DFT results

At the transition-state theory on optB88-vdW//r2SCAN+rVV10 level, Hf(NO3)4 adsorbed on a full inhibitor layer of aniline (bound by aniline → C6H6N* + ½ H2; 5.4 per nm²) on bare copper(111) (supercell area of 1.48 nm²) (remark: not checked against measurements; with estimated vibrations) shows a log10 of the first-order rate constant for molecular desorption in s⁻¹ at 150 °C of 11.0 and a log10 of the first-order rate constant for molecular desorption in s⁻¹ at 250 °C of 12.3.
At the transition-state theory on ωB97M-V//r2SCAN+rVV10 level, HfCl4 adsorbed on a full inhibitor layer of (dimethylamino)trimethylsilane (bound by SiMe3(NMe2) + H* → SiC3H9* + C2H7N; 0.7 per nm²) on methylated amorphous SiO2 as a model for SiOCH, with 2.8 Si–CH3 nm⁻² and 1.4 OH nm⁻² (supercell area of 1.45 nm²) (remark: not checked against measurements; one patch of a glass that a learned potential made; the slab may have a lower form; with estimated vibrations) shows a log10 of the first-order rate constant for molecular desorption in s⁻¹ at 150 °C of 11.9 and a log10 of the first-order rate constant for molecular desorption in s⁻¹ at 250 °C of 12.8.
At the transition-state theory on optB88-vdW//r2SCAN+rVV10 level, dicarbonyl(cyclopentadienyl)cobalt adsorbed on a full inhibitor layer of bis(dimethylamino)dimethylsilane (bound by SiMe2(NMe2)2 → SiC6H17N2* + ½ H2; 1.9 per nm²) on bare ruthenium(0001) (supercell area of 1.57 nm²) (remark: not checked against measurements; it binds more strongly between the inhibitors; with estimated vibrations) shows a log10 of the first-order rate constant for molecular desorption in s⁻¹ at 150 °C of 10.7, a log10 of the first-order rate constant for molecular desorption in s⁻¹ at 250 °C of 11.9 and a log10 of the first-order rate constant for molecular desorption in s⁻¹ at 350 °C of 12.8.
At the transition-state theory on optB88-vdW//r2SCAN+rVV10 level, tris(dimethylamino)silane adsorbed on a full inhibitor layer of (dimethylamino)trimethylsilane (bound by SiMe3(NMe2) → SiC5H14N* + ½ H2; 2.0 per nm²) on bare tungsten(110) (supercell area of 1.48 nm²) (remark: not checked against measurements; with estimated vibrations) shows a log10 of the first-order rate constant for molecular desorption in s⁻¹ at 150 °C of 9.4, a log10 of the first-order rate constant for molecular desorption in s⁻¹ at 250 °C of 11.1 and a log10 of the first-order rate constant for molecular desorption in s⁻¹ at 350 °C of 12.2.
According to transition-state theory on r2SCAN+rVV10, tricarbonyl(trimethylenemethane)ruthenium adsorbed on a full inhibitor layer of butylphosphonic acid (bound by BuPO3H2 + OH* → PC4H10O3* + H2O; 5.4 per nm²) on amorphous Al2O3 surface bearing 7.2 OH groups per nm² (supercell area of 1.11 nm²) (remark: not checked against measurements; one patch of a glass that a learned potential made; the reference layer relaxed to a lower form; the slab has a lower form; with estimated vibrations) has a log10 of the first-order rate constant for molecular desorption in s⁻¹ at 150 °C of 12.1.
At the transition-state theory on r2SCAN+rVV10 level, dicarbonyl(methylcyclopentadienyl)(nitrosyl)molybdenum adsorbed on a full inhibitor layer of acetylacetone (enol) (bound by Hacac → C5H7O2* + ½ H2; 3.4 per nm²) on bare TiN(100) surface (supercell area of 1.78 nm²) (remark: not checked against measurements; its electronic state is in doubt; with estimated vibrations) shows a log10 of the first-order rate constant for molecular desorption in s⁻¹ at 150 °C of 12.7.
According to transition-state theory on ωB97M-V//r2SCAN+rVV10, H2O adsorbed on a full inhibitor layer of acetylacetone (enol) (bound by Hacac + NH2* → C5H7O2* + NH3; 3.4 per nm²) on a-Si3N4 surface bearing 4.3 NH2 groups and 4.3 NH groups per nm² (supercell area of 1.16 nm²) (remark: r2SCAN+rVV10 missed its lab check on layers' densities and losses; one patch of a glass that a learned potential made; the slab has a lower form) has a log10 of the first-order rate constant for molecular desorption in s⁻¹ at 150 °C of 12.6.
According to transition-state theory on optB88-vdW//r2SCAN+rVV10, tetrakis(dimethylamido)hafnium adsorbed on a full inhibitor layer of trimethoxy(propyl)silane (bound by Si(nPr)(OMe)3 + H* → SiC5H13O2* + CH4O; 2.5 per nm²) on amorphous HfO2 surface bearing 6.7 OH groups per nm² (supercell area of 1.19 nm²) (remark: not checked against measurements; one patch of a glass that a learned potential made; with estimated vibrations) has a log10 of the first-order rate constant for molecular desorption in s⁻¹ at 150 °C of 9.5, a log10 of the first-order rate constant for molecular desorption in s⁻¹ at 250 °C of 11.4 and a log10 of the first-order rate constant for molecular desorption in s⁻¹ at 350 °C of 12.6.
At the transition-state theory on ωB97M-V//r2SCAN+rVV10 level, tricarbonyl(1,3-cyclohexadiene)ruthenium adsorbed on H-terminated Si(100)-(2×1), one H per surface dimer atom (supercell area of 1.18 nm²) (remark: not checked against measurements) shows a log10 of the first-order rate constant for molecular desorption in s⁻¹ at 150 °C of 12.0.